monoclinic CrGaO3 [C2/m, no. 12], element: Ga by harmonic phonons in HSE06 (as a correction to r²SCAN's, with PBEsol+U's Born charges) => rms vibrational amplitude of gallium along a single axis at 0 K with the HSE06 hybrid functional 0.0353 angstrom, rms vibrational amplitude of gallium along a single axis at 298 K with the HSE06 hybrid functional 0.061 angstrom